α-Al2O3 (R-3c), Ge–O complex (Ge_Al–O_i), spin-1/2 center with charge 0 and roughly C1 symmetry
functional: DD-PBE0 on HSE06 geometries
remark: this charge is never the stable one
N↑ − N↓ summed over all Al atoms: -0.02 electrons
N↑ − N↓ summed over all Ge atoms: -0.01 electrons
N↑ − N↓ summed over all O atoms: 1.02 electrons

wurtzite AlN (P63mc), Zr–Zr complex (Zr_Al–Zr_Al), charge state -1, total spin 1/2, point group approx. Cs
functional: PBEsol on HSE06 geometries
N↑ − N↓ summed over all Al atoms: 0.21 electrons
N↑ − N↓ summed over all N atoms: 0.28 electrons
N↑ − N↓ summed over all Zr atoms: 0.52 electrons